{"compound": "ordered Sc1.5Al1.5YN4", "space_group": "Cm", "method": "PBE", "conduction-band effective mass [m0]": 0.46}